crystal, space group, theory, number of electrons in occupied 3d states per Mn atom, mean energy of the filled manganese 3d states measured from the Fermi level [eV], number of electrons in occupied 4d states per Pd atom, mean energy of the filled palladium 4d states measured from the Fermi level [eV], number of electrons in occupied 4s states per Ga atom, mean energy of the filled gallium 4s states measured from the Fermi level [eV]
Ga2Pd8Mn, No. 12, r²SCAN, 5.4, -3.12, 9.4, -2.78, 1.1, -7.18